First-principles data

## gallium monoarsenide, arsenic on the gallium site complexed with a gallium vacancy defect, charge -2, spin 1/2, about Cs symmetry, nucleus: As with 2 Ga at 2.47 Å and 1 As at 2.50 Å, 4.36 Å from the atom with the most spin
r2SCAN on HSE06 geometries results
quadrupole coupling constant e²qQ/h of ⁷⁵As: 156 MHz
net unpaired spin inside the atomic Voronoi polyhedron: 0.115 electrons